Computed values

With LAK on r2SCAN geometries, we obtain for an O atom (bonded to 3 In; 1.56 Å from the defect) at interstitial H (charge +1; as a hydroxyl; nearest metals Zn at 2.4 Å, In at 2.6 Å, Ga at 2.6 Å, In at 2.8 Å and In at 2.9 Å) in amorphous InGaZnO4 (cooled at 270 K/ps) (remark: such values missed their lab check; a learned potential made the glass) a ¹⁷O QCC (C_Q) of 4.24 MHz.